Calculated properties

Formula & Space group & Theory & Result \\
\hline
Na$_3$Sr$_3$Sb$_2$Bi & P$\bar{6}$2m, hexagonal & SCAN+rVV10 & cell volume per atom 31.9 Å³ per atom \\
Bi2AlS4I & C2/m & DFT (PBEsol) & formation enthalpy -0.66 eV/atom \\